## tetragonal intermetallic PrNi2Sn2 in I4/mmm, (103)-oriented surface, NSP calculation
r2SCAN meta-GGA results
surface energy: 0.8 J/m2